At the DD-RSH-CAM level, a K(In) center in rhombohedral ZnInGaO4 (indium gallium zinc oxide) (space group R3m) (remark: the host's gap may be too wide) shows a transition level above valence band (0/-1) of 1.09 eV, a transition level below conduction band (0/-1) of 3.38 eV, a transition level above valence band (-1/-2) of 2.40 eV and a transition level below conduction band (-1/-2) of 2.06 eV.

According to PBEsol + Landauer transport, the Σ3 (112)[1-10] symmetric tilt grain boundary (coherent twin) in bcc Mo (remark: the same calculation in r2SCAN missed its lab check) has a specific resistance of 0.641 fΩ m², a mean electron reflection probability of 44.3 % and a Landauer conductance per area of 0.6905 ×10¹⁵ S/m².

According to r2SCAN+rVV10//rev-vdW-DF2, CH3CHCH2 on Si-terminated NiSi2(111) (remark: the same calculation in rev-vdW-DF2 missed its lab check) has an adsorption energy (negative if bound) of -1.23 eV and a formation energy (against CH4(g) and H2(g)) of 1.94 eV.

According to DD-r2SCAN, the O(C)-C(Si) associate in zincblende silicon carbide (most favourable atomic arrangement for each defect charge) (remark: not checked against measurements) has a relaxation volume (charge +2, Fermi level at the valence band top) of -8.9 Å³, a relaxation volume (charge +2, Fermi level at the conduction band bottom) of -9.5 Å³, a slope of the formation energy with tensile biaxial strain in the (001) plane (charge +2, Fermi level at the valence band top) of 175 meV/%, a slope of the formation energy with tensile strain under uniaxial stress along [110] (charge +2, Fermi level at the valence band top, minimum over orientations) of 11 meV/% and a slope of the formation energy with tensile strain under uniaxial stress along [110] (charge +2, Fermi level at the valence band top, maximum over orientations) of 174 meV/%.